Simulation summary

PBEsol gives PdTa2O6 in P-421m an energy relative to the ordered P42/mnm structure of 13.12 meV atom⁻¹.